Computed values

Rb2MgO2 (Ibam); HSE06; computed electronic band gap: 4.1 eV
MgTe2O5 (P4_2/nbc); HSE06; computed electronic band gap: 4.6 eV